DFT results

[r²SCAN and HSE06] Cu3B7O13Br (F-43c): max. thickness-shear k² = 0.9 %, maximum e31,f of a clamped film = 0.62 C/m², energy harvesting figure of merit in the optimum orientation = 1.2 GPa